[r2SCAN] crystalline Pt3Al in contact with a-ZrO2, with 2 O/nm² at the interface (remark: a learned potential made the glass): separated-electrode WF = 5.598 eV, unrelaxed W_ad = 2.531 J/m²
[HSE06 + spin-orbit coupling] interface of Ge0.875Si0.125 with Ga0.875Al0.125As, strained to Ge (110): barrier height for holes going from Ge0.875Si0.125 to Ga0.875Al0.125As = 0.594 eV, computed band gap E_g of Ge0.875Si0.125 = 0.767 eV, computed band gap E_g of Ga0.875Al0.125As = 1.440 eV
[r2SCAN+rVV10] trigonal BeF2(10-10)/rhombohedral AlF3(01-12): interfacial work of separation = 2.08 J/m², minimum atom–atom distance between film and substrate = 1.55 Å, interfacial dipole energy = -1.10 eV
[r2SCAN] YZn12 on SiGe(110): interface energy = 0.84 J/m²
[r2SCAN with HSE06 band edges] Co3Pt in contact with a-SiO2 (remark: a learned potential made the glass; doubtful): E_F − E_v at the interface = 4.731 eV
[r2SCAN] amorphous SiO2/largely crystalline HfO2 with an oxide layer whose cations are 50% Ba and 50% Th (remark: a learned potential made the glass): change in threshold voltage = -1.018 V, increase in stack thickness = 3.145 Å, energy relative to the crystalline oxide, normalised per cation = -0.488 eV
[r2SCAN+rVV10] monoclinic MoO2(010)/hexagonal MoP(0001): interfacial work of separation = 3.56 J/m², minimum atom–atom distance between film and substrate = 1.95 Å, work function difference (MoO2 minus MoP) = 1.89 eV
[r2SCAN] Ga in place of Ge or Si at the interface of PtSi(110) on Si0.5Ge0.5(111), 1.25×10¹⁴ per cm² (remark: the Fermi level reaches a band edge; an idealized interface; this method failed its lab check): barrier height for electrons (Φ_B,n) = 0.66 eV, p-type SBH = -0.07 eV